Within r2SCAN+rVV10, a top Al atom (originally bonded to 3 F and 3 O) carrying 1 TMEDA (TMEDA = tetramethylethylenediamine) on fluorinated α-Al2O3(0001), with 10.2 F per nm² (in a rebuilt form of the surface, 1.37 nm² cell) (remark: the surface has many rebuilt forms, and lower ones may exist) is found to have an outward displacement Δz of the aluminum atom of 0.11 Å.